Computed values

PBE0@PBE gives MgCd2ZnTe4 (space group Pm) (at 1.5 GPa) a theoretical band gap of 2.58 eV.
DFT-PBE gives In2GaAl3N6 (space group P3m1) (remark: without LO-TO splitting) a maximum zone-center phonon frequency (no LO-TO splitting) of 788 cm-1.
DFT-PBEsol gives Sc2InN3 (space group #71) (remark: doubtful: it includes the strain energy of another functional's geometry) an E_f of -1.28 eV atom⁻¹.
PET-OMat-S (machine-learned potential) predicts that Fe6CoPt (space group P4/mmm) (+1.6% biaxial strain in the (100) plane, other dimensions held) has a ΔE vs. the undeformed cell of 7.565 meV per atom and an average in-plane stress (σ_xx + σ_yy)/2 (tensile > 0) of 5.956 GPa.
HSEsol gives SnZnO2 (space group #156) a theoretical lowest direct band-gap energy E_dir of 1.562 eV.
HSE06@PBE gives a 2D sheet of SnSb2Se2Te2 (+1.6% uniaxial strain along a shortest lattice vector) (remark: doubtful) an ionization potential (IP) of 4.84 eV.
PET-OMat-S (machine-learned potential) predicts that TaNb2Ru9 (space group #65) has an incompressibility of 253 GPa.
PBE+U predicts that YCuV3O8 (space group #156) has a net magnetization of 0.23 Bohr magnetons per atom.
DFT-PBE predicts that HfWSi2 (space group #47) (at 3 GPa) has a theoretical band gap of 0.00 eV.
GLLB-SC predicts that TlInS2 (space group #166) has a conduction-band effective mass of 0.27 m_0.
PET-MAD-S 1.6 (machine-learned potential) gives Mg3SeTe2 (space group #12) an incompressibility of 50 GPa.
PBE+D3(BJ) gives CuPt-ordered InAs0.5Sb0.5 (remark: doubtful) an electronic DOS in a window of about ±0.2 eV centered on the Fermi energy of 0.030 states/eV per atom.
DFT-PBEsol predicts that Sn2CGe (space group #160) has a D(E_F) of 0.181 states/eV per atom and a mean Fermi speed of 6.063 10⁵ m/s.
DFT (LDA) predicts that Pd3Cd3Sb2 (space group Pm) has a D(E_F) of 0.379 states/eV per atom.
DFT-PBE gives SnGe2SiO8 (space group #35) (+2% biaxial strain in the (001) plane) a conduction-band effective mass of 0.23 m_0.
DFT-PBEsol gives InGa3Al2N6 (space group #8) (+2% biaxial strain in the (001) plane, other dimensions held) a ΔE vs. the undeformed cell of 12.24 meV per atom and an average in-plane stress (σ_xx + σ_yy)/2 (tensile > 0) of 8.221 GPa.